DFT results

trigonal ZnMgTe$_2$(11$\bar{2}$0) slab (space group No. 156), 8.9-Å-thick slab / PBE0@PBE / ionization potential: 6.50 eV
orthorhombic InAs (space group No. 44), neutral vacancy on the arsenic sublattice, +2.25% biaxial strain in the (110) plane, 32-atom supercell / PBE (remark: doubtful: the moment doesn't fit the electron count, so bands are partly filled on this k-mesh) / calculated width of the largest electronic gap close to E$_F$: 0.284 eV / calculated electronic gap between occupied and empty levels: 0.000 eV; vs experiment: undoped InAs (F-43m): band gap 0.35 eV (bulk)